{"formula": "rutile GeO2", "sg": "P42/mnm, no. 136", "case": "complex of an O vacancy defect and a Ge vacancy defect, charge -1, spin 1/2, about Cs symmetry", "xc": "r²SCAN on HSE06 geometries", "total spin population on the Ge atoms [electrons]": -0.03, "total spin population on the O atoms [electrons]": 1.02}
{"formula": "the gas-phase dissociative ionization e⁻ + TaHCl2 → TaCl2 + H⁺ + 2 e⁻", "xc": "r²SCAN-D4//ωB97X-D3(BJ)", "remark": "not checked against measurements; a ground state's spin is unsure", "thermodynamic threshold energy at 0 K [eV]": 16.65}
{"formula": "β-Si3N4(10-10) with 4.5 NH2 and 4.5 NH per nm²", "case": "etch step (*N)3Si(NH2) + HF(g) → (*N)3SiF + NH3(g) (HF replacing NH2), 1.32 nm² cell", "xc": "r²SCAN+rVV10", "remark": "this method missed its lab check on barriers; a higher saddle may lie on the way; the saddle covers only a later part of the step; the saddle covers only part of the step", "reverse barrier height measured from the adsorbed product state [eV]": 1.64}
{"formula": "surface reaction *HCl → *Cl + *H on the Rh(111) surface already carrying 7.0 chlorine atoms per nm²", "case": "1.01 nm² cell", "xc": "harmonic transition-state theory on rev-vdW-DF2", "remark": "this method missed its lab check on clean surfaces' barriers; any barrier to entering the layer is left out", "log10(reaction probability per collision from the gas) at 300 °C, site blocking by the layer ignored": -3.4}